First-principles data

A (101)-oriented surface of BeCu2I4 [I-42m, No. 121] (film thickness 15.8 Å) was studied in SevenNet-0 (machine-learned potential), where its surface formation energy equals 0.06 J/m2. A (11-20)-oriented surface of BaLi2Sb2Sr [P-3m1, No. 164] (film thickness 9.7 Å) was studied in r2SCAN+D3(BJ)-ATM, where its surface formation energy equals 0.73 J/m2. Within HSE06, a (100)-oriented surface of IrV8 [I4/mmm, No. 139] (film thickness 17.8 Å) (remark: doubtful: it includes the strain energy of another functional's geometry) is found to have a surface formation energy of 3.13 J/m2. The (11-20) surface of NiSiP2 [P3m1] (6.9 Å film) was studied in r2SCAN, where its surface formation energy equals 1.09 J/m2.